| Crystal | Case | Method | Work function φ [eV] |
|---|---|---|---|
| HfVS4 | sheet, -0.8% uniaxial strain in its plane, at right angles to a shortest lattice vector | DFT-PBEsol | 5.75 |
| WHfTe₄ | two-dimensional (2D) nanosheet | HSEsol | 5.41 |
| NbWS4 | sheet, on the lattice of NbWSe4 | PBE+rVV10L | 5.99 |
| MoTiSe4 | sheet | revPBE | 4.86 |